| crystal | system | functional | remark | wavenumber of the lowest-lying optic mode at the Brillouin-zone centre (40-atom cell, no LO–TO splitting) [cm^-1] | highest Γ-point optical phonon frequency (40-atom cell, without LO-TO splitting) [cm^-1] |
|---|---|---|---|---|---|
| perovskite BaTiO3 with 4 La for Ba and 4 Ga for Ti in 8 formula units | one quasi-random cell, stress-free, space group Cc | DFT-PBEsol | not checked against measurements | 61 | 773 |